Computed values

According to r²SCAN+U, CaFeO3 [P-1] has a number of 3d electrons per iron atom in filled states of 5.7, a mean energy of the filled iron 3d states measured from the valence band edge of -5.54 eV, a number of 2p electrons per oxygen atom in filled states of 5.1 and a mean energy of the filled oxygen 2p states measured from the valence band edge of -2.44 eV.
At the r2SCAN meta-GGA level, Zr2NbRu5Si2 [P4/mbm] shows a number of 4d electrons per zirconium atom in filled states of 2.8, an occupied Zr 4d band center relative to the Fermi level of -2.94 eV, a number of 4d electrons per niobium atom in filled states of 3.9, an occupied Nb 4d band center relative to the Fermi level of -3.27 eV, a number of 4d electrons per ruthenium atom in filled states of 7.4 and an occupied Ru 4d band center relative to the Fermi level of -3.12 eV.